Computed values

DFT (r2SCAN) run on gallium monophosphide [F-43m], 90° Lomer dislocation, Burgers vector 1/2⟨110⟩, line along ⟨110⟩, glide plane (001), core structure: 5/7 ring, dipole array with cores 19 Å apart (remark: not checked against measurements; the crystal between the cell's cores is strongly sheared) finished: length of the shortest gallium-phosphorus bond at the Ga core = 2.27 Å, maximum Ga–P bond length at the Ga core = 2.62 Å, d(Ga-Ga) at the Ga core = 2.42 Å